Simulation summary

According to ωB97X-D3(BJ), gaseous Zn(acac)⁻ (singlet, anion of: (acetylacetonato)zinc) has a Hirshfeld charge on Zn of -0.27 e and an acac ligand charge (Hirshfeld) of -0.73 e.
At the B3LYP-D4/C-PCM with no outer waters level, NiF₂(OH)(H₂O)₃⁻ (aq) (distorted octahedral, triplet) shows a highest vibrational wavenumber in the harmonic approximation of 3813 cm^-1.
According to r2SCAN+rVV10, the reaction O(surface) + 2 HCl(g) → 2 Cl(surface) + H2O(g) on initially bare bixbyite In2O3(111), after replacing 3.4 O per nm² by 2 Cl each (1.78 nm² cell) (remark: not checked against measurements; a rebuilt layer, which a real surface needn't reach) has a cumulative average reaction energy up to this coverage, starting from zero of -2.39 eV and an average ΔE of reaction over the coverage range from 1.7 per nm² to the present coverage of -1.68 eV.
At the PBE0-D3(BJ)//ωB97X-D3(BJ) level, the SbH + H⁻ channel of DEA to gaseous SbH₂ (remark: not checked against measurements) shows a thermodynamic threshold energy at 0 K of 1.98 eV.
At the DFT-LDA level, antipolar orthorhombic (Pbca) Hf0.5Zr0.5O2 with Bi on 12.5% of the cation sites and compensating vacancies on 3.12% of the O sites (stress-free, one quasi-random Hf14Zr14Bi4O62 cell) (remark: not checked against measurements) shows a shortest axis of the pseudocubic unit cell of 5.022 Å, a bpc (apc ≤ bpc ≤ cpc) of 5.089 Å and a longest pseudocubic lattice constant of 5.229 Å.
At the RPBE//rev-vdW-DF2 level, the reaction C2H5* → CH3* + CH2* on Si-terminated TiSi(210) (axes b < c < a) (remark: not checked against measurements) shows an energy of reaction with all species adsorbed separately of 0.34 eV.
At the PBE0-D3(BJ)/SMD//B3LYP-D4 with no outer waters and a literature proton hydration energy level, the reaction [HfCl(OH)(H₂O)₆]²⁺ ⇌ [HfCl(OH)₂(H₂O)₄]⁺ + H₂O + H⁺ in aqueous solution (remark: the same calculation in ωB97M-V/SMD missed its lab check; the method's mean absolute error on like measurements is 4.1 log units) shows a pK_a at 25 °C of -2.0.
At the LAK on r2SCAN geometries level, an O atom (bonded to 3 In and 1 Zn; 3.65 Å from the defect) at an O vacancy holding two H (charge +2; as one H on metal and a hydroxyl; the missing O was bonded to 2 In, 1 Ga and 1 Zn; nearest metals Ga at 1.8 Å, In at 2.2 Å, Zn at 2.5 Å, In at 2.5 Å and In at 3.6 Å) in amorphous In-Ga-Zn-O (In:Ga:Zn = 2:3:1) (remark: such values missed their lab check; a learned potential made the glass) shows a ¹⁷O C_Q of -2.08 MHz.